formula; symmetry; system; method; remark; result
rhombohedral InNaSe₂; R3̄m, No. 166; (112̄0) face, film thickness 4.0 Å; LAK; -; electron affinity 3.11 eV
δ-tungsten monocarbide; -; Sc(W), substitution level 1/18; r2SCAN+rVV10; -; N(E) within ~0.4 eV of EF 0.288 states/eV per atom
trigonal InAuY; P31m, No. 157; V(Au)⁰ (next to 6 In and 3 Y), 27-atom supercell, elemental reference states; MS-B86bl; doubtful: it includes the strain energy of another functional's geometry; formation energy E_f 1.76 eV
orthorhombic PtU; Cmcm, No. 63; -; PBEsol+SOC; doubtful: this method may have relaxed the cell to another structure than the given one; largest on-site spin moment 0.404 Bohr magnetons